Crystal & Space group & Case & Method & Remark & Result \\
\hline
CuTiPSe₅ & P-1, No. 2 & As at the Se position (As_Se), 2i site at (0.09, 0.08, 0.29) & r2SCAN+rVV10 with HSE06 band edges & further charges may be stable & E(1+/0) - E_VBM 0.73 eV; E_CBM - E(1+/0) 0.21 eV \\
ZnO & P63mc & Al migration by the vacancy mechanism, wurtzite, on Zn's site, paired with a vacancy of Zn, charge -1 & r²SCAN & - & migration energy in the (0 0 1) plane 1.81 eV; energy of the highest saddle point for an impurity jump 1.81 eV; upper limit on E_mig for 3D diffusion 2.30 eV \\
PdSe₀.₂₅S₀.₇₅ & P4₂/m, No. 84 & random mixed crystal & HSE & - & computed VBM–CBM gap 0.6 eV \\
scheelite-type lutetium vanadate & I4₁/a, No. 88 & Cl at the O position (Cl_O) & r2SCAN with HSE06 band edges & - & spectral width of the emission at T = 300 K (h⁺ capture, initial q = 0) 0.61 eV \\
sinoite (disilicon dinitride oxide) & - & pair made of F at the O position and an O-on-N antisite defect (F_O–O_N) & HSE & - & total magnetic moment in charge state +2 0 μB; total magnetic moment in charge state 0 0 μB; total magnetic moment in charge state -2 0 μB \\
NbS₂ (niobium disulphide) & R-3m, No. 166 & (0001) surface, S termination above Nb & r2SCAN+rVV10 & - & electron work function 5.5 eV \\
Cs₂PdSb₂ & Cmcm, No. 63 & (110) surface, Cs termination above Sb and Cs & r2SCAN+rVV10 & - & scalar surface stress ½ Tr f (positive if tensile) 0.3 N/m \\
AgCu₂NbSe₄ & P-42m, No. 111 & Se self-interstitial (Seᵢ), Δμ at the growth limit of lowest defect ΔHf & r2SCAN+rVV10 with HSE06 band edges & - & defect formation energy at mid-gap 1.58 eV \\
CaTiO₃ (calcium titanium oxide) & Cmcm, No. 63 & (001) surface, O termination above Ti₂O₂, from the bulk band edges & r²SCAN & - & electron affinity 4.1 eV \\
Mg5CdO6 & C2/m & O vacancy, site 8j at 0.24 0.18 0.24, in the growth that favours it most & r2SCAN with HSE06 band edges & further charges may be stable & defect formation energy at mid-gap 2.76 eV \\
rutile manganese difluoride & - & (100) surface, F termination above Mn, from the bulk band edges & r2SCAN+U & - & electron affinity 3.4 eV \\
BaSrNb₄O₁₂ (SBN50) & P4/mmm, No. 123 & (100) surface, a half layer of O termination above SrNb₂O₂, from the bulk band edges & r²SCAN & - & IP 7.3 eV \\
C-type lutetium disilicate & - & Mg at the Lu position (Mg_Lu) & r2SCAN with HSE06 band edges & further charges may be stable & emission bandwidth at 300 K for electron capture by a center of charge 0 0.79 eV \\
V₀.₈₇₅Ge₀.₁₂₅O₂ & Pmma, No. 51 & random mixed crystal & r2SCAN+U & The cell didn't keep the structure that is given, since the atoms of one kind of site moved 0.10 Å together, so its values are those of a distorted form & volume 10 Å³/atom \\
CuMn₃Br₈ & C2/m, No. 12 & - & r2SCAN+U+rVV10 & - & volume 26 Å³/atom \\
TaVW & Imma, No. 74 & (001) surface, a half layer of V termination above Ta & r²SCAN & - & surface energy σ 3.3 J m-2 \\
LiTbSe₂ & R-3m, No. 166 & (0001) surface, a half layer of Li termination above Se, from the bulk band edges & r²SCAN & 4f levels left out & electron affinity 2.7 eV \\
zinc-blende GaAs & F-43m & interstitial W & r2SCAN with HSE06 band edges & - & E(2+/1+) - E_VBM 0.36 eV; E_CBM - E(2+/1+) 0.99 eV; E(1+/0) - E_VBM 0.85 eV; E_CBM - E(1+/0) 0.50 eV \\
Zn3Se2S & Cc & Se vacancy, site 4a at 0.38 0.25 0.63 & HSE & further charges may be stable & E(2+/0) - E_VBM 1.49 eV; E_CBM - E(2+/0) 1.19 eV \\
Sr2Co(PO4)2 & P21/c & (010) surface, ending in Sr over O & r2SCAN+U & - & magnetization integrated within the sphere around each topmost Co atom 2.55 μB \\
HgBeSe₂ & I-42d, No. 122 & vacancy on the Se sublattice (V_Se) & r2SCAN with HSE06 band edges & - & E(2+/0) - E_VBM 0.72 eV; E_CBM - E(2+/0) 1.13 eV; E(0/2-) - E_VBM 1.78 eV; E_CBM - E(0/2-) 0.08 eV \\
gamma-cobalt(II) metavanadate & - & (010) surface, 3 O termination above V, from the bulk band edges & r2SCAN+U & - & electron affinity 5.6 eV \\
InSiTe₃ & C2/m, No. 12 & I at the Te position (I_Te), 4i site at (0.25, 0, 0.26) & r2SCAN+rVV10 with HSE06 band edges & further charges may be stable & E(1+/0) - E_VBM 1.07 eV; E_CBM - E(1+/0) 0.03 eV \\
4H-SiC & P63mc & C on Si's site next to a vacancy of Si & HSE & C_Si–v_Si(+1) can rearrange into a lower defect; C_Si–v_Si can rearrange into a lower defect; shallow levels aren't counted & maximum stable defect charge q 1 e \\
Sr₃MnSn₂O₉ & P-3m1, No. 164 & (01-11) surface, Sr₃O₃ termination above MnSn₂O₆, from the bulk band edges & HSE & - & electron affinity 2.6 eV \\
BiScO₃ (bismuth scandium oxide) & C2/m, No. 12 & (001) surface, O termination above Bi, from the bulk band edges & r²SCAN & - & electron affinity 2.7 eV \\
chalcopyrite zinc tin diarsenide & - & (001) surface, a half layer of As termination above ZnSn & r2SCAN+rVV10 & - & As surface-atom displacement along the outward normal, referenced to the slab center 0.07 angstrom \\
orthorhombic CaZrO3 & Pnma & Fe on Zr's site & HSE & - & E(2+/1+) - E_VBM 0.65 eV; E_CBM - E(2+/1+) 5.02 eV; E(1+/0) - E_VBM 1.22 eV; E_CBM - E(1+/0) 4.44 eV; E(0/1-) - E_VBM 1.24 eV; E_CBM - E(0/1-) 4.42 eV \\
skutterudite NdOs₄Sb₁₂ & - & Nd_Sb + Sb_Nd antisite pair, charge: 0 & r²SCAN & - & ΔE for site exchange of a nearby atom pair 2.79 eV \\
CsSi(P₂O₇)F & P2₁, No. 4 & vacancy on the F sublattice (V_F) & HSE & - & E(1+/0) - E_VBM 5.02 eV; E_CBM - E(1+/0) 2.25 eV; E(0/1-) - E_VBM 5.53 eV; E_CBM - E(0/1-) 1.74 eV \\
Pt₂Te₃ & R-3m, No. 166 & neutral vacancy on the Te sublattice (V_Te), Wyckoff 6c, x = 0, y = 0, z = 0.36, tellurium-rich & r2SCAN+rVV10 & - & E_f 2.0 eV \\
YScNi₂Al & Imm2, No. 44 & (011) surface, Sc termination above Ni and, on the other side, Y termination above Ni & r²SCAN & - & surface energy averaged over both terminations 1.45 J m-2; azimuthally averaged mean surface stress (tensile > 0) 1.6 N/m \\